[GGA-PBE] LuTaO4 (Pc), (010) surface, 15.3 Å film (remark: doubtful): mean nearest-neighbor separation = 1.953 Å
[GGA-PBEsol] zirconium tin sulfide (ZrSnS4) (#74), (110) slab, 7.7 Å thick film: mean nearest-neighbor separation = 2.442 Å, z_max − z_min of the slab's atomic positions = 5.974 Å, minimum nearest-neighbour distance = 2.398 Å